First-principles data

According to HSE, monoclinic Mg3CuS3Se (#8) has a volume of 22.3 Å³ per atom.